Computed values

At the LDA level, the (1 0 0) surface of matlockite-type BaFI (13.8 Å film) shows an ionization energy of 5.38 eV.
At the optB88-vdW level, the (1 1 0) surface of beta-C₂CuRb (12.6 Å film) shows an ionization energy of 4.51 eV.
According to HSE06, the (1 1 0) surface of BeHgS₂ (space group I4̄2d, tetragonal) (3.8 Å film) has an ionization energy of 7.07 eV.
According to PBEsol, the (1 0 0) surface of F₃Li₂Rb (space group Immm, orthorhombic) (7.7 Å film) has an ionization energy of 6.88 eV.
At the SG4 level, the (112̄0) surface of CdPb₂Se₄Sn (space group R3m, rhombohedral) (4.2 Å film) shows an ionization energy of 4.76 eV.
At the PBEsol level, the (0 1 0) surface of laurionite-type HIOSr (4.2 Å film) shows an ionization energy of 6.04 eV.
According to PBEsol+D3, an isolated sheet of ordered SnS₁.₅Se₀.₅ (space group Cm, monoclinic) (1 layer) (remark: doubtful) has an ionization energy of 6.40 eV.
At the r²SCAN level, the (110) surface of CdZnS2 (space group Pmc21) (6.8 Å film) shows an ionization energy of 6.19 eV.
At the HSE06+D3(BJ) level, an isolated sheet of Se₆VZr₂ (space group R3̄, rhombohedral) (2 layers) shows an ionization energy of 5.72 eV.
At the PBEsol level, the (101̄0) surface of Br₆CrCs₂Li (space group P3̄m1, trigonal) (12.9 Å film) shows an ionization energy of 5.12 eV.
At the PBEsol level, the (010) surface of Pb3S2Se (space group P21/m) (9.0 Å film) (remark: doubtful: the cells may differ in a second way, such as a distortion that only some of them made, so their differences needn't come from the stated change) shows an ionization energy of 4.44 eV.
According to HSE06, the (1 1 0) surface of Ag₂GeHgS₂Se₂ (space group Fmm2, orthorhombic) (11.5 Å film) has an ionization energy of 6.56 eV.